First-principles data

crystal & system & method & remark & quadrupole interaction constant C_Q of the ⁷¹Ga nucleus [MHz] & η_Q \\
\hline
amorphous InGaZnO₄ with a low mass density of 4.75 g cm⁻³ & Ga atom (neighbours O at 1.83, 1.89 and 1.96 Å; H at 1.57 Å; nearest metal Ga at 3.00 Å; 1.57 Å from the defect) at an O vacancy holding two H (charge +2; as one H on metal and a hydroxyl; the missing O was bonded to 1 Ga and 2 Zn; nearest metals Ga at 1.8 Å, Zn at 2.5 Å, Zn at 2.8 Å, In at 3.1 Å and Ga at 3.7 Å) & r²SCAN & such values missed their lab check; a learned potential made the glass & 32.3 & 0.70 \\